With HSE06, we obtain for Ag2CdGeTe3Se (Cm) a calculated energy band gap of 0.64 eV. With HSE06, we obtain for Mg6ZnVO8 (P4/mmm) a calculated energy band gap of 2.23 eV. With HSE06, we obtain for SrErNpO6 (P-31c) (remark: 4f levels left out) a calculated energy band gap of 3.22 eV. With HSE06, we obtain for Ce3 Rb4 S8 Tb1 (No. 166) (remark: 4f levels left out) a calculated energy band gap of 2.88 eV. Experiment gives Ag1 Cs2 F4 (phase not stated) an optical gap of 2.2 eV (charge-transfer absorption, optical absorption). Calculations on Ag1 Cs2 F4 (No. 64) with HSE06 yield a calculated energy band gap of 2.42 eV. With HSE06, we obtain for I4 K2 Na1 Rb1 (No. 10) a calculated energy band gap of 4.76 eV. With HSE06, we obtain for O7 Ra1 U2 (No. 141) a calculated energy band gap of 4.06 eV. With r²SCAN, we obtain for Ca1 Cu1 Ga2 (No. 166) a calculated energy band gap of 0.00 eV. Calculations on Mn7SbO8(AsO4) (Imma) with HSE06 yield a calculated energy band gap of 2.08 eV. With HSE06, we obtain for Ag5 Cu1 S3 (No. 12) a calculated energy band gap of 0.60 eV. With HSE06, we obtain for Cl1 H1 I1 U1 (No. 160) a calculated energy band gap of 2.30 eV. With r²SCAN, we obtain for NiPtP (P21/m) a calculated energy band gap of 0.00 eV.